Computed values

| Compound | Space group | Case | Functional | Remark | Result |
|---|---|---|---|---|---|
| Ti6Al3C2N | Cm | +2.4% biaxial strain in the (010) plane | MACE-MPA-0 (machine-learned potential) | - | strain energy 13.84 meV/atom; mean in-plane normal stress in the tension-positive convention 6.530 GPa |
| Na2LiTlI4 | Cmmm | +1% biaxial strain in the (010) plane, other dimensions held | PET-MAD-S 1.6 (machine-learned potential) | - | strain energy 0.897 meV/atom; mean in-plane normal stress in the tension-positive convention 0.414 GPa |
| monoclinic Li₂PbGeS₃Se | Cm, #8 | +1% biaxial strain in the (010) plane | DFT (r2SCAN) | - | strain energy 0.912 meV/atom; mean in-plane normal stress in the tension-positive convention 0.661 GPa |
| cubic AgCuSb | F-43m, #216 | -3% biaxial strain in the (001) plane | DFT (r2SCAN) | doubtful | strain energy 9.369 meV/atom |
| InPO4 | Cmmm | +1.8% shear strain between [010] and [100] | SevenNet-l3i5 (machine-learned potential) | - | strain energy 0.463 meV/atom; σ_shear 0.806 GPa |
| pyrochlore lutetium dititanate | - | +0.5% uniaxial strain along [001] | DFT (r2SCAN) | - | strain energy 0.281 meV/atom; uniaxial stress (tension positive) 1.585 GPa |
| VB2 | R-3m | -0.8% uniaxial strain along [0001] | SevenNet-0 (machine-learned potential) | - | strain energy 0.561 meV/atom; uniaxial stress (tension positive) -2.663 GPa |
| rhombohedral KNO₃ (nitrate of potash) | R3m, #160 | +0.5% biaxial strain in the (10-10) plane | DFT-PBEsol | - | strain energy -0.069 meV/atom; mean in-plane normal stress in the tension-positive convention 0.130 GPa |